Calculated properties

When YGa₂BN₄ (P3m1, #156) is calculated with PBE, the average electron effective mass is 0.22 m_e.

When CuPt-type InAlP₂ is calculated with PBEsol, the average electron effective mass is 0.32 m_e.

We ran PBEsol on InAl₅N₆ (Cm, #8) ((100) biaxial strain, ε = +2.4%) and found that its average electron effective mass is 0.26 m_e.

When Sr2ScNbO6 (Amm2) (+1.5% biaxial strain in the (010) plane) is calculated with WC, the average electron effective mass is 1.12 m_e.

We ran r2SCAN+D4 on MgZn₄O₅ (C2/m, #12) (+2.25% strain along [001], no Poisson relaxation) and found that its average electron effective mass is 0.24 m_e.

We ran r2SCAN+D4 on a sheet of HAlO2 (+1.2% uniaxial strain in its plane, at right angles to a shortest lattice vector) (remark: doubtful: the differences between the cells may be largely numerical noise or rounding) and found that its average electron effective mass is 0.68 m_e.

When rutile ZnF₂ (P4₂/mnm, #136) is calculated with PBEsol+D3(BJ), the average electron effective mass is 0.42 m_e.

We ran optB86b-vdW on SiGe (Pm, #6) (remark: doubtful: the gap is so narrow that the bands may be inverted) and found that its average electron effective mass is 0.39 m_e.

When Pb₂MgSSe₂ (Immm, #71) is calculated with PBEsol, the average electron effective mass is 0.20 m_e.

Measurements on BaTiO3 (P4mm) find an electron mass of 6.5 m_e. When cubic BaTiO3 (Pm-3m) is calculated with PBEsol, the average electron effective mass is 0.57 m_e.

We ran LAK on α-MgSO₄ ((001) biaxial strain, ε = -0.5%) and found that its average electron effective mass is 0.48 m_e.

We ran PBE on La₂YLuO₆ (P3m1, #156) ((0001) biaxial strain, ε = -0.75%) and found that its average electron effective mass is 1.13 m_e.

When InGa₃Se₄ (P3m1, #156) is calculated with LDA, the average electron effective mass is 0.07 m_e.

When LiAlTe₂ (R3m, #160) is calculated with PBEsol, the average electron effective mass is 0.14 m_e.

We ran PW91 on cubic LaAlO3 (Pm-3m) (+2.4% biaxial strain in the (001) plane) and found that its average electron effective mass is 0.56 m_e.

We ran PBEsol on YLuCl₆ (P-6, #174) and found that its average electron effective mass is 1.03 m_e.

We ran r2SCAN+rVV10 on Al₂TaSbO₈ (P2, #3) and found that its average electron effective mass is 0.80 m_e.

When TiSiO₄ (Cmmm, #65) is calculated with LDA, the average electron effective mass is 0.81 m_e.

When HfZr2O6 (P-3m1) (at 8 GPa) is calculated with GLLB-SC (remark: doubtful), the average electron effective mass is 1.12 m_e.

When LaBiAl2O6 (I-42m) is calculated with r2SCAN, the average electron effective mass is 0.31 m_e.

We ran PBE on Sc₂InN₃ (P-3m1, #164) and found that its average electron effective mass is 0.36 m_e.

When a 2D form of Sn₃ZnO₄ is calculated with PBE, the average electron effective mass is 0.66 m_e.

We ran PBE on Ga₅P₂As₃ (I-4m2, #119) (uniaxial [100] strain of +1%) and found that its average electron effective mass is 0.04 m_e.

We ran PBEsol on Ga₅AlN₆ (P3m1, #156) and found that its average electron effective mass is 0.19 m_e.